Computed values

r²SCAN gives Ga on Si's site next to a vacancy of Ge in zinc-blende SiGe (F-43m) (an ordered alloy, net spin 0 μB at charge +1 and 1 μB at charge 0) (remark: the same atoms are lower as another defect; one charge would lose its carrier to a band) a mass-weighted structural difference ΔQ = (Σ mi ΔR_i²)^½ between charge states +1 and 0 of 2.60 amu^½ Å and a maximum displacement of any atom between the q = +1 and q = 0 geometries of 0.20 Å.

LAK on r2SCAN geometries predicts that an O atom (bonded to 3 Ga; 3.31 Å from the defect) at interstitial H (charge -1; as H on metal; nearest metals In at 1.8 Å, In at 1.9 Å, Ga at 2.6 Å, Ga at 3.0 Å and Ga at 3.1 Å) in a-In-Ga-O (cation ratio In:Ga = 1:2) (remark: such values missed their lab check; a learned potential made the glass; usually not the lowest form at this charge; includes a lasting rearrangement of the glass) has a ¹⁷O quadrupole coupling constant (C_Q) of 4.81 MHz.

TASK on r2SCAN geometries predicts that InAlP₂ (P-4m2) doped with beryllium to 6.8×10²⁰ cm⁻³ (6.25% of the aluminum sites) (ordered-alloy model without spin-orbit coupling, periodic arrangement of neutral dopant atoms, undoped bulk r2SCAN cell dimensions) (remark: the same calculation in HSE06 missed its lab check) has a m_opt (pristine host, rigid-band model, equal hole density) of 0.646 mₑ and a ħω_p (unscreened, undoped host in the RBA, equal hole density) of 1.21 eV.

r2SCAN on HSE06 geometries gives a pair made of Zr incorporated on the Al sublattice and Sc incorporated on the Al sublattice in aluminum nitride (charge 0, spin 1/2, about C1 symmetry, nucleus: Sc with 4 N at 2.05 to 2.10 Å, part of the defect, 3.02 Å from the atom with the most spin) (remark: transition-metal guests' couplings missed their lab check; the orbital term is left out, and may be large) a scandium-45 isotropic hyperfine constant of 37.7 MHz and an anisotropic hyperfine constant b of ⁴⁵Sc (A∥ = a + 2b) of 29.5 MHz.

RPBE//rev-vdW-DF2 predicts that the reaction AlH(Cp)* → AlH* + (Cp)* on Al-terminated Ni2Al3(10-11) (remark: this method puts whole depositions too far uphill) has a reaction energy relative to isolated adsorbed species, without coadsorbate interactions of -0.62 eV.

r2SCAN+rVV10 gives the etch step CH3F(g) → CH3 (on 1 As) + F (on 1 Ga) (CH3F breaking its C-F bond) on clean (110) facet of In₀.₅Ga₀.₅As (cell area 1.46 nm²) (remark: the alloy is an ordered stand-in; charges from the smooth valence density) an atoms-in-molecules charge on the reacting gallium atom in the transition structure of 0.91 e, an atoms-in-molecules charge on the reacting carbon atom in the transition structure of 0.11 e and an atoms-in-molecules charge on the reacting fluorine atom in the transition structure of -0.66 e.

ωB97X-D3(BJ) gives the encounter complex in the gas-phase protolytic reaction of ScBrF₂ with HF yielding ScF₃ and HBr (multiplicity: singlet) a distance between the Sc and Br atoms whose bond is broken in the reaction of 2.53 Å, a Sc–Br Mayer BO (bond cleaved in the reaction) of 0.79, a distance between the H and F atoms whose bond is broken in the reaction of 0.97 Å, a H–F Mayer BO (bond cleaved in the reaction) of 0.80, a Sc–F distance (bond formed in the reaction) of 2.20 Å and a Sc-F Mayer bond order (bond formed by the reaction) of 0.29.

r2SCAN on PBEsol geometries predicts that randomly distributed substitutional Cl on Si sites in nickel disilicide (#225) (Si-site fraction 9%, overall site fraction 5.8/100) (remark: many defects may have changed form on relaxing) has an electronic density of states at the Fermi energy, N(EF) of 0.26 states/(eV atom).